First-principles data

[PBEsol, harmonic] ZrCu₂Rb₂S₄ [P4₂/mcm], element: Cu: PBEsol rms displacement of Cu along one axis at 298 K = 0.127 Å